First-principles data

compound, symmetry, case, method, remark, result
ruthenium monoaluminide, "Pm3̄m, no. 221", "C hopping between interstitial positions, at the highest-energy saddle point for 3D diffusion, C coordinated by 2 Ru and 2 Al", DFT (r2SCAN), -, lower C vibrational frequency ħω normal to the jump path in a rigid host lattice 66 meV; higher C vibrational frequency ħω normal to the jump path in a rigid host lattice 113 meV
"Pca2₁ HfO₂ with 6.25% Pr on cation sites, compensated by vacancies on 1.56% of O sites", -, "fully relaxed (zero stress), one Hf₃₀Pr₂O₆₃ SQS realization, single ferroelectric domain, Voigt axes 1 ∥ long lattice vector and 3 ∥ P counted from fluorite", hybrid DFT (HSE06), not checked against measurements, piezoelectric stress constant e33 -1.38 C/m²; piezoelectric stress constant e31 -1.89 C/m²; piezoelectric stress constant e32 -1.48 C/m²; piezoelectric stress constant e15 -0.37 C/m²; piezoelectric stress constant e24 0.48 C/m²
the gas-phase reaction Be(NEt2)2 → Be(NEt2) + NEt2, -, -, PBE0-D3(BJ), not checked against measurements, BDE_298 410.1 kJ mol⁻¹; entropy of reaction at 298 K and 1 bar 179 J/(mol K)
"fluorinated β-Ga2O3(010), with 11.6 F per nm²", -, "reaction Ga(CH3CN)* + 3 F* → Ga vacancy + GaF3(CH3CN)(g) at a top Ga atom (originally bonded to 3 F and 2 O), 1.37 nm² cell", rev-vdW-DF2//r2SCAN+rVV10, "not checked against measurements; the surface is metastable, as it has a lower form", etch product desorption energy 4.23 eV
PbPd₂La₂, "P4/mbm, no. 127", after r2SCAN structural relaxation, r2SCAN+SOC, -, "specific Sharvin conductance, (001) plane 0.367 ×10¹⁵ S/m²; specific Sharvin conductance, (100) plane 0.301 ×10¹⁵ S/m²; specific Sharvin conductance, (110) plane 0.313 ×10¹⁵ S/m²; specific Sharvin conductance, (101) plane 0.375 ×10¹⁵ S/m²; specific Sharvin conductance, (111) plane 0.377 ×10¹⁵ S/m²"
loss of F⁻ from MoFCl₃ on gas-phase electron attachment to leave neutral MoCl₃, -, -, B2GP-PLYP-D3(BJ)//ωB97X-D3(BJ), not checked against measurements, thermochemical threshold E_th(0 K) 1.30 eV
iridium, "Fm3̄m, no. 225", "freestanding 3.11 nm thick membrane with (111) surface orientation, made, 14-atomic-layer film with current flowing along [101̄] at 300 K", RPBE on rescaled r2SCAN geometries, not checked against measurements, "conductance per unit width in the ballistic limit 69.8 G₀/nm; Sharvin conductance per unit cross section G_Sh/A 1.72 ×10¹⁵ S/m²; ballistic conductance per area normalized to the bulk value 0.863; conductivity ratio σ/σ_bulk assuming equal, constant relaxation times 0.732"
reaction (EtCp)* → cyclo[C(CHCH3)CHCHCHCH]* + H* on Ni/Si-terminated NiSi(111), -, -, optB88-vdW//rev-vdW-DF2, not checked against measurements, ΔE_rxn (species adsorbed separately) 0.08 eV
"breaking of the O–Si bond of surface-bound SiO, giving O* and Si*, on Mo(110) predosed to 16.9 Si per nm²", -, supercell area of 1.12 nm², harmonic transition-state theory on RPBE//rev-vdW-DF2, "the surface itself rearranges; the layer rearranges into a higher form than its reference, and a lower one may exist; the barrier may be too high, as the path starts above the reactants' lowest state", "log10 of the site-normalized backward rate constant in s⁻¹ at unit coverages, 300 °C 5.2"
amorphous InGaZnO4 (cooled at 270 K/ps), -, "In atom (bonded to 5 O; 3.57 Å from the defect) at interstitial H (charge +1; as a hydroxyl; nearest metals Zn at 2.6 Å, In at 2.6 Å, In at 2.7 Å, Ga at 3.4 Å and Ga at 3.4 Å)", LAK on r2SCAN geometries, "such values missed their lab check, which had only other elements; a learned potential made the glass; the sign means little, as η is near 1", ¹¹⁵In NMR quadrupolar coupling parameter C_Q 205 MHz
Al(C₂H₅)Br₂ adspecies on the Al termination of Al₃Ta(110), -, -, rev-vdW-DF2, this method missed its lab check on binding energies, Gibbs free energy change on adsorption (harmonic) at 200 °C and 10 Pa -0.77 eV; Gibbs free energy change on adsorption (harmonic) at 300 °C and 10 Pa -0.49 eV; Gibbs free energy change on adsorption (harmonic) at 400 °C and 10 Pa -0.22 eV
a-In–Ga–Zn–O with cation ratio In:Ga:Zn = 4:2:3, -, "In atom (bonded to 6 O at 2.13 to 2.53 Å), defect-free, melt-quenched sample 3", DFT (r2SCAN), "such values missed their lab check, which had only other elements; a learned potential made the glass", ¹¹⁵In NMR quadrupolar coupling parameter C_Q -174 MHz; electric field gradient asymmetry parameter 0.21
(2×1)-reconstructed Si(100) surface with each dimer capped by one OH and one H and all OH on the same side of the row, -, "band of the antisymmetric C-H stretch of CH3 bonded to Si (6 modes per cell) at the reacting site after the step O-H* + SiMe3(NMe2) → O-SiMe3* + HNMe2, 1.2 nm² surface cell", rev-vdW-DF2, the product may have lower forms, mean internuclear distance r of the bonds taking part in the stretch 1.103 Å
BH(a) → B(a) + H(a) dissociation step on the Cu(111) facet, -, -, r2SCAN+rVV10//rev-vdW-DF2, not checked against measurements, ΔE_rxn (species adsorbed separately) 0.80 eV
isolated slab with 5 metal-atom layers built from bulk P21/c HfO₂ in the (111) orientation, -, "1 O removed per 49 Å² of each surface, with 2 Cl added in place of each", one-shot HSE06 on r2SCAN+rVV10 orbitals and geometries, not checked against measurements; the k-mesh can miss a band edge, mean ionization potential (IP) of the top and bottom surfaces 8.28 eV; E_vac − E_CBM averaged over both faces 3.17 eV; calculated bandgap (counting any surface states) 5.1 eV
gas-phase dissociative electron attachment e⁻ + BMe(OtBu) → B(OtBu) + CH3⁻, -, -, PBE0-D3(BJ)//ωB97X-D3(BJ), not checked against measurements, thermochemical threshold E_th(0 K) 2.63 eV
titanium disilicide, "Fddd, no. 70", "freestanding 0.64 nm thick membrane with (001) surface orientation, made, axes a, b, c in increasing length, film of 3 atomic layers with an ordered H adsorbate layer of 5.1 atoms per nm² on top, conduction along [11̄0] at 300 K", RPBE on rescaled r2SCAN geometries, not checked against measurements, "conductance per unit width in the ballistic limit 3.03 G₀/nm; Sharvin conductance per unit cross section G_Sh/A 0.363 ×10¹⁵ S/m²; ballistic conductance per area normalized to the bulk value 0.592; conductivity ratio σ/σ_bulk assuming equal, constant relaxation times 0.322; ballistic conductance ratio G/G_clean (same crystallographic direction) 0.687"
electron-impact fragmentation of RuOCl gas into the cation RuCl⁺ and the atomic anion O⁻, -, -, ωB97M-V//ωB97X-D3(BJ), not checked against measurements; a ground state's spin is unsure, thermochemical threshold E_th(0 K) 11.20 eV
perovskite-phase BaTiO₃, -, "epitaxial (001) film, -2% in-plane biaxial strain, P4mm symmetry, axes a_pc ≤ b_pc", DFT (PBEsol), the same calculation in PBEsol on the r2SCAN+rVV10 structure missed its lab check, ε_∞ along a 6.34; b-axis optical permittivity 6.34; cc component of the high-frequency dielectric tensor ε_∞ 5.47
"CO₂ on CsCl-structured RuSi(110), mixed Ru/Si termination", -, -, detailed balance with unit sticking on r2SCAN+rVV10//rev-vdW-DF2, the same calculation in rev-vdW-DF2 missed its lab check on binding energies, base-10 logarithm of the desorption rate constant in s⁻¹ at 200 °C 11.7; base-10 logarithm of the desorption rate constant in s⁻¹ at 300 °C 12.0; base-10 logarithm of the desorption rate constant in s⁻¹ at 400 °C 12.2
gaseous WF5(OEt), -, name: ethoxopentafluorotungsten, ωB97X-D3(BJ), -, ZPE 2.270 eV
non-crystalline Al₂O₃ carrying 7.2 OH per nm² of surface, -, "S atom (in F2S; bonded to 2 F, and to O of the surface) of reacted SF4 (split into F2OS (with O from the slab, with no bond to the surface), HF (with H from the slab, with no bond to the surface) and F (on Al)), surface coverage 0.90 nm⁻²", HSE06 ΔSCF on r2SCAN+rVV10 geometries, "its lab check passed, but had no case like this; one small patch, and a learned potential made the glass; the surface is metastable, as it has a lower form; other products may be lower; less sure, as electrons probably drifted into a level that the hole pulls down", S 2p3/2 XPS binding energy referred to the vacuum level of the surface before adsorption and calibrated to a single measured peak 174.49 eV
clean W(110), -, "tricarbonyl(cycloheptatriene)molybdenum adsorbed on a full inhibitor layer of acetic acid (bound by AcOH → C2H3O2* + ½ H2; 7.4 per nm²), surface cell area 1.48 nm²", transition-state theory on r2SCAN+rVV10, not checked against measurements; with estimated vibrations, Arrhenius activation energy of molecular desorption at 250 °C 0.56 eV; log10 of the prefactor of molecular desorption in s⁻¹ at 250 °C 17.9; log10 of the molecular desorption rate constant in s⁻¹ at 150 °C 11.3; log10 of the molecular desorption rate constant in s⁻¹ at 250 °C 12.6
D024 TiPd3, P63/mmc, r2SCAN structure, DFT (PBEsol), -, "resistivity–mean free path product for transport along a, constant-λ approximation 48.4 ×10⁻¹⁶ Ω m²; c-axis ρ₀λ figure of merit in the constant-mean-free-path approximation 31.0 ×10⁻¹⁶ Ω m²; resistivity times electron mean free path (same λ for all states, from the directional mean of the conductivity) 40.8 ×10⁻¹⁶ Ω m²"
"monoclinic ZrO₂(1̄11), hydroxylated (4.5 bridging OH per nm²)", -, "reaction Zr(NMe2)4 → Zr(NMe2)3* + NMe2* (Zr(NMe2)4 = tetrakis(dimethylamido)zirconium) at a full inhibitor layer of acetic acid (bound by AcOH + OH* → C2H3O2* + H2O; 4.5 per nm²), less one molecule per cell,, in-plane cell area 1.33 nm², pressure of the gas 10 Pa", transition-state theory on HSE06-D3(BJ)//r2SCAN+rVV10, "not checked against measurements; from a constrained structure, not a true saddle; in the adsorbed product the ligand only bridges to the surface; the product can fall back, so it assumes a further step that takes 1 s; with estimated vibrations", "log10(r_net / s⁻¹) per site at 150 °C, competing reactions neglected -18.9; log10(r_net / s⁻¹) per site at 250 °C, competing reactions neglected -19.4; log10(r_net / s⁻¹) per site at 350 °C, competing reactions neglected -19.7"
GeSi₃, "P4̄m2, no. 115", "Re_{Si}, ordered alloy, Wyckoff 1c, NN: 4 Si, d_avg = 2.36 Å, growth limit of lowest defect formation energy, Δμ(Re) = -1.16 eV, Δμ(Si) = 0 eV vs. elements", r2SCAN with HSE06 band edges, not checked against measurements, "E_f(q = +1, E_F = E_VBM) 3.90 eV; E_f(q = 0, E_F = E_VBM) 3.85 eV; E_f(q = -1, E_F = E_VBM) 4.17 eV; defect formation energy at mid-gap 3.70 eV"
hexagonal germanium oxide, -, Cᵢ, r2SCAN with HSE06 band edges, a lower state may be missing; an unsure finite-size correction; the host's gap may be too narrow; not converged with the cell's size, (4+/2+) CTL above the VBM 2.02 eV; (4+/2+) CTL below the CBM 3.47 eV
gas-phase reaction NbCl5(PMe3) → NbCl5 + PMe3, -, -, a collision-limit estimate on ωB97M(2)//PBE0-D3(BJ), not checked against measurements, log10 of an upper bound on the high-pressure rate constant in s⁻¹ at 200 °C 3.6; log10 of an upper bound on the high-pressure rate constant in s⁻¹ at 300 °C 6.1; log10 of an upper bound on the high-pressure rate constant in s⁻¹ at 400 °C 7.8
dried a-SiO₂ slab with a free OH coverage of 1.4 nm⁻² and strained Si exposed at the surface, -, "surface Si atom (bonded to 4 O, and to P of the adsorbate; 1.5 Å below the adsorbate-free surface's top heavy atom) beside intact adsorbed PH3, surface coverage 0.69 nm⁻²", PBEsol ΔSCF on r2SCAN+rVV10 geometries, "its lab check passed, but had no case like this; one small patch, and a learned potential made the glass; the surface is metastable, as it has a lower form", Si 2p3/2 XPS binding energy referred to the vacuum level of the surface before adsorption and calibrated to a single measured peak 109.03 eV; Si 2p3/2 binding energy shift relative to the substrate peak 0.46 eV
gas-phase ion-pair formation e⁻ + CpH → Cp⁺ + H⁻ + e⁻, -, parent molecule: cyclopentadiene, PBE0-D3(BJ)//ωB97X-D3(BJ), not checked against measurements, thermochemical threshold E_th(0 K) 10.98 eV
reaction Mo(CO)6* → Mo(CO)5* + CO* on Si-terminated tetragonal MoSi2(112) precovered with 2.4 Cl per nm², -, supercell area of 1.65 nm², harmonic transition-state theory on optB88-vdW//rev-vdW-DF2, the same calculation in rev-vdW-DF2 missed its lab check on clean surfaces' barriers, "log10(k_1/s⁻¹), forward step, T = 200 °C 2.2; log10(k_1/s⁻¹), forward step, T = 300 °C 3.6; log10(k_1/s⁻¹), forward step, T = 400 °C 4.7; log10 of the site-normalized backward rate constant in s⁻¹ at unit coverages, 300 °C -0.4; log10 of the reactive sticking coefficient at 300 °C, neglecting site blocking by the layer -7.4"
CCHCH₂CCCH₂CH₂CHO* → CCHCH₂CCCH₂CH₂CO* + H* on Ru(0001), -, -, optB88-vdW//rev-vdW-DF2, the same calculation in rev-vdW-DF2 missed its lab check, "intrinsic activation energy of the surface step, from the adsorbed reactant 0.40 eV"